DFT results

With hybrid DFT (HSE06), we obtain for Cs4TiO4 in I-4 a calculated minimum direct energy gap of 4.20 eV. Calculations on RbCoSe2 in C2/c with r2SCAN+rVV10 yield a max. atomic moment of 2.15 μ_B, a μ_0M_s of 0.00 T and an E(lowest non-FM order) − E(FM) of -90 meV per magnetic atom. Calculations on CdBe3S4 in P2_1 with r2SCAN+rVV10 yield a magnetic moment per atom of 0.00 Bohr magnetons per atom. With hybrid DFT (HSE06), we obtain for NiCu6Ge in P4/mmm a formation energy of 0.03 eV per atom. With DFT (r2SCAN), we obtain for AgZrS2 in R-3m a magnetic moment per atom of 0.00 Bohr magnetons per atom. Calculations on Si2Te3 in P-31m with rev-vdW-DF2 yield a volume per atom of 28.1 Å3/atom. With DFT-PBEsol, we obtain for the (411) surface of Pa4Ge3 in I-43d a γ_surf of 1.57 J m-2. With DFT (r2SCAN), we obtain for Ba3MgSi2O8 in P-3 a theoretical density of 5.18 g/cc, an energy above the convex hull of competing phases of 4 meV/atom and a cohesive energy Ec of 6.05 eV per atom. Calculations on η-phase (Nb3Ni2Si) with DFT-PBEsol yield an average formation energy E_f for a vacancy set of 2.34 eV. Calculations on CsBiF6 in R-3 with DFT (r2SCAN) yield a theoretical density of 5.03 g/cc and an energy above the convex hull of competing phases of -128 meV/atom. Calculations on a neutral calcium vacancy (V_Ca) in CaSn3Te4 in I-43m (μ_Ca at the Ca-rich limit) with DFT (r2SCAN) yield a formation energy of 3.99 eV. Calculations on CuTi35N36 in P4/mmm with DFT (r2SCAN) yield a theoretical density of 5.46 g/cc, an energy above the convex hull of competing phases of 20 meV/atom, a cohesive energy Ec of 6.60 eV per atom and a DOS at EF of 0.39 per eV per atom. Calculations on ZrAgHg in Pnma with DFT (r2SCAN) yield a shear modulus of elasticity of 37 GPa and a modulus of elasticity in tension of 98 GPa. Calculations on InRe3N6 in P63/mcm with hybrid DFT (HSE06) yield a calculated energy gap of 0.53 eV. Calculations on Nd3SmPa4O16 in P-4m2 with DFT (r2SCAN) yield a theoretical density of 8.99 g/cc and an energy above the convex hull of competing phases of 21 meV/atom. With DFT (r2SCAN), we obtain for RbPtSb in P2_13 a volume per atom of 30.9 Å3/atom.